DFT results

1. CdBr2Cl3 (space group No. 1): r2SCAN+rVV10 incompressibility 16 GPa